Calculated properties

CrRhNi6 in Fmmm
functional: r²SCAN
DOS within ~0.2 eV of EF: 1.270 states/eV per atom
spin polarization ratio near the Fermi energy: -21.09 %
largest single-site spin moment (m_max): 2.422 μB

Ga3AlBSb5 in R3m, (0001) plane strained biaxially by +3%, remaining dimensions unchanged
functional: PBEsol
DOS within ~0.2 eV of EF: 0.054 states/eV per atom
strain energy Es: 18.98 meV atom⁻¹
mean in-plane stress (negative in compression): 3.571 GPa

Ir3Ge4 in R-3m
functional: r²SCAN
DOS within ~0.2 eV of EF: 0.326 states/eV per atom

Rb2LiCdF6 in Fm-3m
functional: LDA
DOS within ~0.2 eV of EF: 0.681 states/eV per atom

SnBiS in C2/m, at 6 GPa
functional: TM
DOS within ~0.2 eV of EF: 0.217 states/eV per atom

Ni2Se in Cmcm, +1% uniaxial strain along [001]
functional: optB88-vdW
DOS within ~0.2 eV of EF: 1.115 states/eV per atom

AgRhSi2 in P21/m
functional: HSEsol
DOS within ~0.2 eV of EF: 0.194 states/eV per atom

V2Pb in I4/mmm
functional: rSCAN
DOS within ~0.2 eV of EF: 0.633 states/eV per atom
⟨vF⟩: 3.084 10⁵ m/s

ordered TaCoSi0.5Ge0.5 in Pm, fixed Ta2Pt2SiGe cell
functional: PBEsol
DOS within ~0.2 eV of EF: 0.805 states/eV per atom

Ta2IrO6 in P-3m1
functional: PBEsol+U
DOS within ~0.2 eV of EF: 0.503 states/eV per atom

Mg4Pd3In in P4/mmm, -1.2% uniaxial deformation along [001]
functional: rSCAN
DOS within ~0.2 eV of EF: 0.322 states/eV per atom

In4NAs3 in Pmm2, +1.5% equibiaxial strain in (001)
functional: HSE06
DOS within ~0.2 eV of EF: 0.014 states/eV per atom

CoPd5 in Cmmm, at 2.5 GPa
functional: r²SCAN
remark: doubtful
DOS within ~0.2 eV of EF: 0.953 states/eV per atom

Lu2BiO2 in I4/mmm, at a pressure of 4 GPa
functional: PBEsol
DOS within ~0.2 eV of EF: 0.109 states/eV per atom

Pd6SbTe2 in I4mm, at a pressure of 10 GPa
functional: HSE06
DOS within ~0.2 eV of EF: 0.350 states/eV per atom

MgZnSiAl2 in I4mm, +3% uniaxial deformation along [110]
functional: HSE06
DOS within ~0.2 eV of EF: 0.281 states/eV per atom